First-principles data

Calculations on a (100)-oriented CsCaMnCl₆ surface in C2, monoclinic (d_slab = 3.5 Å) with DFT-LDA yield an electron affinity of 5.65 eV. Calculations on As substituting for Si in WSi in P4/nmm (1 in 16) with DFT (r2SCAN) yield an energy of substitution of 0.80 eV. Calculations on Ga₈Al₂N₄As₅P in Pm, monoclinic with hybrid DFT (HSE06) yield a computed band gap E_g of 0.00 eV. Calculations on the (11-20) surface of GaAlSe3 in R3c (6.4 Å film) with hybrid DFT (HSE06) (remark: doubtful: the cells may differ in a second way, such as a distortion that only some of them made, so their differences needn't come from the stated change) yield an E_vac − E_VBM of 6.23 eV. With hybrid DFT (HSE06), we obtain for nitrogen replacing sulfur (N_S) (3-fold site) in TlCuHfS₃ in Cmcm, orthorhombic (substituted fraction x = 1/18) (remark: doubtful: it includes the strain energy of another functional's geometry) an energy of substitution of 2.49 eV. With hybrid DFT (HSE06), we obtain for a (100)-oriented EuPtGe₃ surface in I4mm, tetragonal (d_slab = 8.9 Å) a computed band gap E_g of 0.00 eV. With PBE0, we obtain for LiInW₂O₈ in C2/c, monoclinic a computed widest DOS gap near the Fermi level E_F of 5.477 eV and a computed energy gap between occupied and unoccupied states of 5.477 eV. With DFT (r2SCAN), we obtain for SrPuO₄ in R-3m, rhombohedral (remark: doubtful) a DOS near E_F (about ±0.4 eV) of 0.294 states/eV per atom and a spin polarization near E_F of 99.98 %. With DFT (r2SCAN), we obtain for RbYIn₂I₆ in R3, rhombohedral a mean atomic volume of 48.3 Å3/atom. Calculations on the neutral silver vacancy (V_Ag) in AgCu₂Al in P4mm, tetragonal (32-atom supercell) with DFT-LDA yield a DOS near E_F (about ±0.4 eV) of 0.279 states/eV per atom. With DFT-LDA, we obtain for hafnium replacing vanadium (Hf_V) in Nb₆VAl in Pm-3, cubic (substituted fraction x = 1/4) a DOS near E_F (about ±0.4 eV) of 1.077 states/eV per atom. With rVV10, we obtain for lead replacing bismuth (Pb_Bi) in BiCrS₃ in P-1, triclinic (substituted fraction x = 1/6) an energy of substitution of -0.13 eV. Calculations on a (100)-oriented ordered InAs₀.₂Sb₀.₈ surface in I-4, tetragonal (d_slab = 20.3 Å) with DFT (PBEsol) yield an E_vac − E_VBM of 4.40 eV. Calculations on a neutral tellurium-on-germanium antisite defect (Te_Ge) (next to 1 Se and 5 Te) in Sn₂Ge₄SeTe₅ in Pm, monoclinic (relative to the pure elements, supercell of 48 atoms) with DFT (r2SCAN) yield an E_form of 1.17 eV. Calculations on Y4Ag4TeSe7 in P3m1 with DFT (r2SCAN) yield a directionally averaged hole effective mass (harmonic mean) of 0.359 m_e. With DFT (PBEsol), we obtain for Ag₄Cu in P4/mmm, tetragonal a formation enthalpy of 0.04 eV/atom.